Task: estimate the HSE06 result for Mo<sub>2</sub>Ru<sub>3</sub>Ni(11-20) (space group P3m1, No. 156) (8.1 Å film).
Answer: calculated band-gap energy 0.0 eV

Task: estimate the HSE06 result for a (010)-oriented surface of Sr<sub>3</sub>As<sub>2</sub> (tristrontium diarsenide) (space group Immm, No. 71) (8.9 Å film).
Answer: calculated band-gap energy 0.7 eV

Task: estimate the r²SCANh result for InGaAsP (space group P1, No. 1).
Answer: calculated band-gap energy 1.5 eV

Task: estimate the HISS result for La4PdPSe2 (space group P2/m).
Answer: calculated band-gap energy 0.0 eV